Crystal & Symmetry & System & Theory & Remark & Result \\
\hline
B5P2As2Sb & R3m & - & TASK & - & electron band mass 0.29 mₑ \\
RbCl2 & I4/mmm & - & PBEsol & - & lowest q = 0 optical phonon frequency ν_opt (minus sign if imaginary) 22.69 1/cm \\
MgScCu4 & F-43m & - & r2SCAN & - & atomic volume 14.3 Å^3/atom \\
Hf2Nb2CN & Cmmm & - & r2SCAN & - & crystal density 10.62 g/cm3; mean NN distance 2.171 Å; lattice parameter a 7.225 Å; lattice constant b 7.607 Å; c-axis lattice parameter 3.238 Å; average distance from the Nb site to its 3 nearest neighbors 2.172 Å \\
MoZr2TiN4 & Pmm2 & - & vdW-DF2 & - & mean density of states in a window of roughly ±0.2 eV centred on EF 0.448 states/eV per atom \\
AuCu & P2_13 & - & HSE12 & - & mean density of states in a window of roughly ±0.2 eV centred on EF 0.234 states/eV per atom \\
Mg3Zn2S2SeTe2 & Cm & - & DD-RSH-CAM+SOC & - & calculated band gap 2.77 eV \\
Li4NCl & R-3m & (0001)-plane biaxial strain: -1% & LDA & doubtful & orientationally averaged effective hole mass (harmonic average) 0.960 mₑ \\